Computed values

With DLPNO-CCSD(T)/CBS//B3LYP-D4 plus ωB97M-V/SMD solvation with no outer waters, we obtain for the formation of the neutral complex [Pb(C3H2O4)(H2O)3] from [Pb(H2O)6]²⁺ and C3H2O4²⁻ with release of 3 H2O in aqueous solution (ligand, in any protonation state: malonate) (remark: the same calculation in ωB97M-V/SMD missed its lab check; the method's mean absolute error on like measurements is 9.5 log units) a log K for binding at 25 °C of 13.3.
Calculations on polar Pca2₁ Hf0.5Zr0.5O2 with cation-site fractions of 12.5% Ga and 12.5% Ta (zero stress, one Hf12Zr12Ga4Ta4O64 special quasirandom structure (SQS)) with r2SCAN+rVV10 yield an average Bader charge per Ga atom of 2.02 e, an average Bader charge per Hf atom of 2.73 e, an average Bader charge per Zr atom of 2.69 e, an average Bader charge per Ta atom of 3.04 e and an average Bader charge per O atom of -1.33 e.
Calculations on the splitting of adsorbed SiCl into chlorine and silicon adatoms on the IrSi(011) face terminated by its silicon layer (axes chosen so that b < a < c) with RPBE//rev-vdW-DF2 (remark: the saddle is mainly another motion than the bond's breaking) yield an energy barrier for the surface reaction from the adsorbed initial state of 0.58 eV.
Calculations on Li migration by the interstitial mechanism in MoSi2 (I4/mmm) with DFT-r2SCAN (remark: not checked against measurements; may not be converged with the cell's size) yield a transition-state solution energy of Li, highest saddle, vs. elemental bulk Li of 5.39 eV.
Calculations on the reaction SiH2OCH(CH3)2* → SiHOCH(CH3)2* + H* on C49-TiSi2(021) with non-spin-polarized r2SCAN+rVV10//rev-vdW-DF2 in VASP (remark: the same calculation in rev-vdW-DF2 missed its lab check; these minima needn't be the lowest) yield a forward barrier height from the neighboring reactant-side minimum to the saddle point of 0.539 eV and a reverse barrier height measured from the first local minimum past the saddle point of 0.052 eV.
Calculations on the gas-phase reaction [AlMe2(SH)]2 → 2 AlMe2(SH) with ωB97M(2)//PBE0-D3(BJ) (remark: not checked against measurements) yield an enthalpy change of dissociation at 298 K of 153.2 kJ/mol.
Calculations on h-BN-like Al0.67Sc0.33N with 16.7% La substitution on the cation sublattice, layers constrained to be planar (epitaxial constraint: wurtzite-phase (0001), biaxial strain +1%, single quasirandom configuration, Al24Sc16La8N48) with DFT (LDA) (remark: not checked against measurements) yield a lattice parameter a of 3.426 Å and a lattice constant c of 4.646 Å.
Calculations on a vacancy on the O sublattice of ZnInGaO4 (R3m, #160) (1 × 10²⁰ cm⁻³ defects of charge +2 on oxygen sites surrounded by 1 Zn and 3 In, ordered structural model, at 300 K within the RTA, phonon scattering by carriers ignored) with HSE06 (partly with r2SCAN force constants) + T-matrix and Boltzmann transport (remark: the same calculation in r2SCAN missed its lab check on dopants that give free carriers; the defect's scattering is probably a little low; the real, disordered material conducts heat much less well; a lower structure may have been missed; this charge state may not be the stable one) yield a phonon frequency at 50% cumulative lattice thermal conductivity of 1.5 THz and a phonon mean free path (MFP) at which cumulative κ reaches 50% of the total of 220 nm.
Calculations on a Zn atom (with a share of the trapped electrons; neighbours O at 1.95, 2.05 and 2.16 Å; nearest metal Ga at 2.39 Å; 3.61 Å from the defect) at an O vacancy holding one H (charge -1; as H on metal; the missing O was bonded to 1 Ga and 2 Zn; nearest metals Zn at 1.6 Å, Zn at 1.9 Å, Ga at 2.0 Å, Zn at 2.9 Å and Ga at 3.3 Å) in amorphous In-Ga-Zn oxide (In:Ga:Zn = 1:1:2) with r2SCAN ΔSCF (remark: not checked against measurements; a learned potential made the glass; it may ionize in a larger cell; metals trap two of the electrons, and in HSE06 such forms are almost never as stable as charge +1; without the cell's charged background, about 0.2 eV higher per unit of positive charge) yield a Zn 2p BE shift vs. mean Zn BE of the defect-free film of -0.04 eV.
With HSE06 (partly with r2SCAN force constants) + T-matrix and Boltzmann transport, we obtain for As substituting for Ga in monoclinic Ga2O3 (octahedral Ga site, +2 charge state, free-carrier scattering neglected, directionally averaged) (remark: the same calculation in r2SCAN missed its lab check on dopants that give free carriers; the defect's scattering is probably a little low) a defect concentration nd that lowers κL by 10% at 300 K of 1.4e+20 cm^-3.
Calculations on an In atom (bonded to 6 O; 2.54 Å from the defect) at interstitial H (charge +1; as a hydroxyl; nearest metals In at 2.5 Å, In at 2.6 Å, In at 2.6 Å, In at 2.9 Å and In at 3.1 Å) in amorphous In-Ga-Zn oxide (In:Ga:Zn = 10:1:1) with LAK on r2SCAN geometries (remark: such values missed their lab check, which had only other elements; a learned potential made the glass) yield a ¹¹⁵In quadrupolar coupling constant C_Q of -159 MHz.
Calculations on Y(Hf) substitutional point defect at the 180° domain wall with (010) wall plane in FE orthorhombic Pca2_1 Hf0.5Zr0.5O2 (with the tetragonal pattern kept and the polar layers in register, cations ordered in planes that alternate along c, at -2% biaxial strain across the polar axis, charge -1, defect at (0, 0, 0) of the non-polar parent's cell, one defect per 53 Å² of wall, wall moving with oxygen staying in its cation tetrahedron) with r2SCAN on r2SCAN+rVV10 geometries (remark: not checked against measurements; the periodic cell distorts the wall's potential step; a lower state, in which the wall leaves or distant rows reverse, isn't counted; corrected for a drift in the clean cell's energy; uncorrected for its images' field, which can attract the wall) yield a domain-wall step barrier through the defect, easier direction of 0.086 eV and an activation energy for the domain wall to step through the defect (harder direction) of 0.327 eV.
Calculations on the gas-phase dissociation GeCl3(NC4H8)⁺ → GeCl3 + NC4H8⁺ (rearranged) (ligand: pyrrolidino) with ωB97M-V//ωB97X-D3(BJ) (remark: not checked against measurements) yield a dissociation energy D_0 of 0.06 eV.
With scalar-relativistic MP2, we obtain for a two-atom system of uncharged Tl and Pb in free space (ΔE = E_pair − ΣE_atom, lowest electronic state identified) (remark: not checked against measurements) an interatomic potential energy U(r) at r = 0.9 Å of 680.5 eV, an interatomic potential energy U(r) at r = 1 Å of 431.5 eV and an interatomic potential energy U(r) at r = 1.1 Å of 277.0 eV.
Calculations on the reaction SiHCl3(g) → SiHCl2* + Cl* (dissociative adsorption; SiHCl2 goes to the Sn atom and Cl to the Si atom) at the two atoms of one dimer (bare Si and bare Sn) on otherwise H-covered Si(001)-2×1 (2.36 nm² cell) with transition-state theory on HSE06-D3(BJ)//r2SCAN+rVV10 with a ωB97M-V cluster correction (remark: r2SCAN+rVV10 missed its lab check on barriers) yield a common logarithm of the rate constant in s⁻¹ for the adsorbed reactant to cross the barrier at 800 °C of 9.0 and a common logarithm of the rate constant in s⁻¹ for the adsorbed reactant to cross the barrier at 1000 °C of 9.5.
Calculations on the reaction Ru(EtCp)2 → C14H17Ru* + H* (by C-H scission; Ru(EtCp)2 = bis(ethylcyclopentadienyl)ruthenium) at a full inhibitor layer of bis(dimethylamino)dimethylsilane (bound by SiMe2(NMe2)2 → SiC6H17N2* + ½ H2; 2.0 per nm²), less one molecule per cell, on bare Mo(110) surface (in-plane cell area 1.54 nm²) with optB88-vdW//r2SCAN+rVV10 (remark: not checked against measurements; an unconfirmed saddle; the inhibitors move aside, over an unknown barrier) yield a ΔE‡ relative to the separated reactants of -2.13 eV and a ΔETS, inhibited minus uninhibited surface, each at its best site of 0.36 eV.
Calculations on Si on N's site in beta-Si3N4 (P63/m) (charge +2, C1 but nearly C3 symmetry) with DFT-r2SCAN yield a bond length r(Si–N) in the defect centre of 1.891 Å and a net μ_spin of 1 μ_B.
With r2SCAN-D4//ωB97X-D3(BJ), we obtain for the gas-phase dissociative electron attachment e⁻ + PCl2(OtBu) → PCl(OtBu)⁻ + Cl (remark: not checked against measurements) a thermochemical threshold Eth(0 K) of 2.49 eV.
With RPBE//rev-vdW-DF2, we obtain for SiC(CH3)(NCH3)2 adsorbed on the Ir(111) surface (remark: the same calculation in rev-vdW-DF2 missed its lab check) an E_form using CH4, NH3, SiH4 and H2 gases as references of 6.74 eV.
With r2SCAN+rVV10, we obtain for the reaction O-H* + MoO2Cl2 → O-MoO2Cl* + HCl (first ligand exchange) on hydroxylated wurtzite ZnO(0001), with 5.6 bridging OH per nm² (1.08 nm² cell) (remark: this method missed its lab check on barriers; a higher saddle may lie on the way; a more strongly bound state lies off this path; other bonds change too; the polar slab has an unscreened field) a surface reaction barrier from the adsorbed reactant, E_act of 1.38 eV and an Ea,overall incl. desorption (largest energy increase from any state to a later one) of 1.54 eV.
Calculations on the band of the umbrella of SiH3 bonded to Si (mixed with the umbrella of SiH3 bonded to Ge; one mode per cell) at the reacting site after the step Si2H6(g) → SiH3* + SiH3* (at neighbouring atoms of two dimers in one row (bare Si and bare Ge)) on otherwise H-covered Si(001)-2×1 (2.4 nm² cell) with DFT-PBEsol (remark: not checked against measurements; the product may have lower forms) yield an out-of-plane IR intensity per cell of 170 km/mol.
Calculations on a missing Si atom adjacent to Zr substituting for Si in low quartz (SiO2) (defect charge -1, electron spin 1/2, point symmetry ~C1) with DD-PBE0 on HSE06 geometries yield a total net spin on oxygen atoms of 1.00 electrons, a total net spin on silicon atoms of 0.00 electrons and a total net spin on zirconium atoms of 0.00 electrons.
With PBE0-D4//rev-vdW-DF2, we obtain for solid Al2(NEt2)2(tBu)Cl3 (molecular solid, P21/c, 4 f.u. per primitive cell, assumed isostructural with the gallium analogue) (remark: the same calculation in rev-vdW-DF2 missed its lab check on differences between like compounds) a static energy of sublimation ΔE_sub, phonons and molecular vibrations excluded of 107.0 kJ/mol, a ΔH_subl at 298 K (est., static energy less 2RT) of 102.0 kJ/mol and a change in D4 dispersion energy on sublimation (static, gas minus crystal) of 113.8 kJ/mol.
Calculations on an isolated pair of neutral Ti atoms (lowest electronic state found, relative to the separate atoms) with scalar-relativistic CCSD(T) (remark: not checked against measurements; less sure, as one determinant describes the pair poorly) yield an interatomic potential energy U(r) at r = 1.5 Å of 3.308 eV.
Calculations on Pd3P (Pnma, #62) (r²SCAN geometry, c < a < b setting) with DFT-HSE06 yield a Sharvin conductance per unit area through the (001) plane of 0.440 ×10¹⁵ S/m², a Sharvin conductance per unit area through the (100) plane of 0.445 ×10¹⁵ S/m², a Sharvin conductance per unit area through the (010) plane of 0.383 ×10¹⁵ S/m², a Sharvin conductance per unit area through the (110) plane of 0.443 ×10¹⁵ S/m², a Sharvin conductance per unit area through the (101) plane of 0.431 ×10¹⁵ S/m² and a Sharvin conductance per unit area through the (011) plane of 0.421 ×10¹⁵ S/m².
With r2SCAN+rVV10, we obtain for a C atom (in C9H24HfN3; bonded to 3 H and N; one of 3 alike) of the adsorbed product of the step Hf(NEtMe)4 → Hf(NEtMe)3* + NEtMe* on clean (100) surface of germanium with p(2×2) ordering of buckled dimers (adsorbate coverage of 0.78 per nm²) (remark: the product may have lower forms) a minimum C–H bond length of 1.09 Å, a distance from C to its farthest bonded H neighbor of 1.10 Å, an internuclear distance of the carbon-nitrogen bond of 1.48 Å and a z coordinate relative to the highest non-hydrogen atom of the slab without adsorbate of 2.0 Å.
With r2SCAN-D4//PBE0-D3(BJ), we obtain for the gas-phase reaction SiCl3(StBu) → SiCl3(SH) + Me2C=CH2 (remark: not checked against measurements) a ΔH‡ (298 K), one step of 154.5 kJ/mol.
With rev-vdW-DF2, we obtain for the reaction Ni(CH2CCH2)(Cp)* → Ni(Cp)* + CH2CCH2* on Ni-terminated δ-Ni2Si(100) (axes b < a < c) (remark: this method missed its lab check) an energy barrier for the surface reaction from the adsorbed initial state of 0.31 eV.
With PW6B95-D3(BJ)//ωB97X-D3(BJ), we obtain for the vapor-phase ligand metathesis of Ta(CH3)3Cl2 with BH3 giving TaH(CH3)3Cl and BH2Cl (remark: not checked against measurements) a molar reaction enthalpy ΔrH at T = 298 K of 82.7 kJ/mol.
Calculations on the [CrCl2(H2O)4]⁺ cation in water (octahedral coordination, spin quartet) with ωB97M-V/SMD//B3LYP-D4 with 12 explicit outer waters yield a total IAO charge of the explicit outer hydration shell of 0.59 e.
With PBEsol on r2SCAN geometries, we obtain for one impact of a neutral 35 eV Ar atom on bare Cu(111) surface (normally incident on a substrate at 0 K, aimed 0.1 Å off the outermost copper atom, along a line 0.10 Å from top-layer copper and 1.36 Å from copper 2.1 Å beneath the top, when the projectile experiences its largest force) (remark: not checked against measurements; one trajectory, not a mean) a potential energy U, with U = 0 for the slab at rest and the projectile infinitely far away of 22.01 eV.
With ωB97X-D3(BJ), we obtain for gaseous IrH3⁻ (doublet, anion of: iridium trihydride) a harmonic vibrational wavenumber (mode 1 of 6, in increasing order) of 419 1/cm, a harmonic vibrational wavenumber (mode 2 of 6, in increasing order) of 548 1/cm, a harmonic vibrational wavenumber (mode 3 of 6, in increasing order) of 751 1/cm, a harmonic vibrational wavenumber (mode 4 of 6, in increasing order) of 1598 1/cm, a harmonic vibrational wavenumber (mode 5 of 6, in increasing order) of 2134 1/cm and a harmonic vibrational wavenumber (mode 6 of 6, in increasing order) of 2207 1/cm.